MoAs2 (Cmc21), at 6 GPa
functional: hybrid DFT (HSE06)
density of electronic states g(E) within roughly 0.2 eV on either side of the Fermi level: 0.089 states/eV per atom

Y2Mn3CoSi4 (P-4m2)
functional: PBEsol+SOC
density of electronic states g(E) within roughly 0.2 eV on either side of the Fermi level: 0.717 states/eV per atom
largest atomic spin magnetic moment: 2.029 μB
max. abs. orbital moment on a single atom: 0.030 μB